Calculated properties

* indium antimonide (InSb) [F$\bar{4}$3m, No. 216], in tension along [100], other stresses relaxed: r2SCAN meta-GGA shortest In–Sb bond length at peak stress among bonds present in the unstrained crystal 3.02 Å, maximum In–Sb bond length at peak stress (bonds as defined in the unstrained crystal) 3.02 Å